Crystal, Space group, Case, Functional, Remark, Conduction-band effective mass [m₀]
ordered CsTa₀.₅Nb₀.₅O₃, Pmm2, -2.4% biaxial strain in the (001) plane, r2SCAN, doubtful, 0.56
ordered GaP₀.₇₅As₀.₂₅, Cm, +3% uniaxial strain along [010], SCAN, doubtful, 0.12
AlB₇N₈, Imm2, at 8 GPa, LDA, -, 0.87
ordered MoS₀.₅Se₁.₅, P3m1, "+2% biaxial strain in the (0001) plane, other dimensions held", GFN1-xTB (tight binding), doubtful: it relaxed to a cell whose proportions differ from the given one's by over 8%, 0.88